DFT results

formula & case & method & remark & ²H QCC (C_Q) [MHz] & η$_Q$ \\
\hline
amorphous InGaZnO4 & H atom (neighbours Ga at 1.70 Å (which has 5 O), Zn at 1.79 Å (3 O); nearest O at 2.60 and 2.60 Å) at interstitial H (charge -1; as H on metal; nearest metals Ga at 1.7 Å, Zn at 1.8 Å, Ga at 2.9 Å, Zn at 2.9 Å and Ga at 3.2 Å) & HSE06 on r²SCAN geometries & such values missed their lab check, which had only other elements; a learned potential made the glass; usually not the lowest form at this charge & 0.064 & 0.23 \\